Simulation summary

Formula & Theory & Remark & Result \\
\hline
Ge0.43Sb0.25Se0.32 glass & r2SCAN+rVV10 & a learned potential made the glass & density 5.25 g/cm^3 \\
Si0.83Al0.17O1.915 glass & a learned potential & - & density 2.255 g/cm^3; number density 67.631 atoms/nm³; mean coordination of the cations 4.010 \\
amorphous Sn65In20W15 oxide & r2SCAN+rVV10 & a learned potential made the glass & density 6.58 g/cm^3 \\
amorphous As41Se59 & r2SCAN+rVV10 & a learned potential made the glass & density 4.465 g/cm^3; modulus of elasticity 15.428 GPa; average coordination number Z 2.417; mean nearest-neighbour bond distance 2.428 angstrom; ΔEf -0.039 eV per atom \\